Computed values

With GGA-PBEsol, we obtain for CuAu-ordered InGaSb2 a volume of 31.4 Å³ per atom.